Computed values

Task: estimate the r2SCAN meta-GGA result for Y2Zn2In3 (Cmcm, #63).
Answer: nearest neighbours (Zn–In) 2.62 Å and nearest neighbours (Y–In) 3.20 Å

Q: What does r2SCAN meta-GGA give for Mg4Pd15Sb (P4/mmm)?
A: The formation energy is -0.45 eV per atom.

Task: estimate the r2SCAN+rVV10 result for Sr4P2IBr (R-3m).
Answer: bulk modulus 34 GPa

Q: What does r2SCAN meta-GGA give for Pd8SnGe2 (C2/m, #12)?
A: The interband ε2 (0.5 eV) is 82, the interband ε2 (0.75 eV) is 38, the interband ε2 (1 eV) is 25, the interband ε2 (1.25 eV) is 20, the interband ε2 (1.5 eV) is 21 and the interband ε2 (2 eV) is 16.

Task: estimate the r2SCAN+rVV10 result for BaYCuSe3 (P21/m, #11).
Answer: formation energy -1.82 eV per atom

Task: estimate the r2SCAN meta-GGA result for LuCu3Al2 (Cmmm, #65).
Answer: states at the Fermi level 0.35 per eV per atom

Task: estimate the r2SCAN meta-GGA result for Pd4GaAl3 (R3, #146).
Answer: volume 14.5 Å³ per atom

Q: What does r2SCAN meta-GGA give for NbNi6Al (P-6m2, #187)?
A: The formation energy is -0.32 eV per atom.

Task: estimate the r2SCAN meta-GGA result for BiCuNiSe3 (P212121).
Answer: hole mass (along b) 0.68 m_e, hole mass (along c) 1.3 m_e and hole mass (along a) 1.9 m_e

Q: What does r2SCAN meta-GGA give for KLiRuF6 (P312, #149)?
A: The site moments (Ru) is 1.20 μB and the site moments (F) is 0.06 μB.

Task: estimate the r2SCAN meta-GGA result for BaPd2In (R-3m).
Answer: interband ε2 (0.5 eV) 56, interband ε2 (0.75 eV) 37, interband ε2 (1 eV) 14, interband ε2 (1.25 eV) 7.8, interband ε2 (1.5 eV) 5.4 and interband ε2 (2 eV) 7.1

Task: estimate the r2SCAN meta-GGA result for YSc2HfAs4 (P2/m, #10).
Answer: resistivity times mean free path along worst axis 23.9 ×10⁻¹⁶ Ω m²

Task: estimate the r2SCAN+rVV10 result for KLi2NbSe4 (I-42m).
Answer: formation energy -1.19 eV per atom

Q: What does r2SCAN meta-GGA give for Mg4Au5Bi (P4/mmm, #123)?
A: The volume is 18.9 Å³ per atom.

Task: estimate the r2SCAN meta-GGA result for Li3Y3VS8 (R-3m, #166).
Answer: electron mass (in the ab plane) 8.3 m_e and electron mass (along c) 24 m_e

Task: estimate the r2SCAN meta-GGA result for Sr4Ag (Pm-3m).
Answer: field gradient Vzz (Ag) 0.00 ×10²¹ V/m²